Relaxed structures from a DFT study of cleavage through a sheet of Pb on Ir sites in the (111) plane of Ir (Fm-3m); 3.91 Pb per nm² or 1 per 4 primitive cells of the plane, neutral cell, cut between atomic planes 2.22 Å apart

They can include metastable forms, forms that only their symmetry keeps from distorting, and reference structures, such as a clean host or a free molecule. Many lattices were held, and may come from another functional. Learned potentials proposed many of the starting structures, and made any amorphous part.

A slab (27 Ir and 1 Pb atoms), relaxed in r2SCAN with the first 4 atoms held:
28
Lattice="5.4355 0 0 2.7177 4.7073 0 0 0 25.8" pbc="T T F"
Ir 1.359 0.784 12.907
Ir 4.077 0.784 12.907
Ir 2.718 3.138 12.907
Ir 5.436 3.138 12.907
Ir 1.359 0.784 6.296
Ir 4.077 0.785 6.299
Ir 2.719 3.137 6.299
Ir 5.435 3.137 6.299
Ir 2.718 1.569 8.462
Ir 5.436 1.569 8.462
Ir 4.077 3.922 8.462
Ir 6.795 3.922 8.467
Ir 0.002 0.001 10.673
Ir 2.716 0.001 10.673
Ir 1.359 2.351 10.673
Ir 4.077 2.353 10.674
Ir 2.718 1.569 15.131
Ir 5.436 1.569 15.131
Ir 4.077 3.922 15.131
Ir 6.795 3.922 15.105
Ir 0.01 0.005 17.341
Ir 2.709 0.005 17.341
Ir 1.359 2.343 17.341
Ir 4.077 2.353 17.382
Ir 4.077 0.783 19.487
Ir 2.717 3.139 19.487
Ir 5.437 3.139 19.487
Pb 1.359 0.784 20.545

A periodic cell of the crystal with a sheet of the guest (Ir27Pb), relaxed in r2SCAN:
{"group": "R-3m", "cell": {"a": 5.435, "c": 47.105}, "sites": [["Ir", "6c", 0, 0, 0.1429], ["Ir", "6c", 0, 0, 0.2857], ["Ir", "6c", 0, 0, 0.4299], ["Ir", "9e", 0, 0.5, 0], ["Ir", "18h", 0.0001, 0.5001, 0.857], ["Ir", "18h", 0.0005, 0.5003, 0.429], ["Ir", "18h", 0.0063, 0.5031, 0.2841], ["Pb", "3a", 0, 0, 0]]}
